Calculated properties

orthorhombic Hf0.5Zr0.5O2(100) film on an amorphous SiO2 substrate, Hf atom (bonded to 5 O at 1.94 to 2.16 Å; 2.3 Å from the defect's centre; 1.1 Å into the orthorhombic Hf0.5Zr0.5O2 from the interface) at an O vacancy (charge 0; 0.6 Å into the amorphous SiO2 from the interface) in a stack by HSE06 ΔSCF (remark: atoms' shifts narrowly missed their lab check; one small model of the interface; the alloy is an ordered stand-in; includes a wider rearrangement of the stack; the frozen core made Hf's shifts 21% too large in test molecules) => Hf 4f core-level shift relative to the same atom in the defect-free structure -0.49 eV